Calculated properties

When W3Fe (No. 166) is calculated with revTPSS, the magnetic moment is 0.00 μB per atom.
When RbKZn2P2 (No. 164) is calculated with hybrid DFT (HSE06), the formation energy is -0.49 eV per atom.